Simulation summary

Formula; Symmetry; Theory; Remark; ΔEf [eV/atom]
Y2RhSi; Amm2; HSE06 hybrid DFT; -; -0.98
BaZn2Sn3; P6/mmm; DFT (PBEsol); -; -0.26
YZrSn4; F-43m, No. 216; rSCAN; doubtful: it includes the strain energy of another functional's geometry; 0.07
Al3AsSb2; Imm2; LAK; doubtful: it includes the strain energy of another functional's geometry; -0.33
CsKCd2AsP; C2/m; vdW-DF2; doubtful: it includes the strain energy of another functional's geometry; -0.50
AgSnBi; F-43m, No. 216; PET-OMAD-S (machine-learned potential); -; 0.04
CaYCuAg; F-43m, No. 216; MACE-MPA-0 (machine-learned potential); -; -0.21
ordered Cs0.5Na0.5LiSnS2; Cm, No. 8; MACE-MPA-0 (machine-learned potential); -; -0.91
A15 V3Au; Pm-3n, No. 223; SCAN; -; -0.24
ordered Mg0.6Cd0.4O; Immm, No. 71; r2SCAN meta-GGA; -; -2.25
Ag2CuSn; Amm2, No. 38; r2SCAN meta-GGA; -; 0.22
Ga2Al4N5P; P3m1, No. 156; PET-OMat-S (machine-learned potential); -; -0.89
CdHg6Se7; R3m; r2SCAN meta-GGA; -; -0.33
BaAg2SiSe2Te2; C2, No. 5; r²SCAN+D3(BJ)-ATM; -; -0.77
Na2SrSiO4; I-42m, No. 121; OFR2; -; -2.48
Y2AuIn; P4/mmm, No. 123; r2SCAN meta-GGA; -; -0.79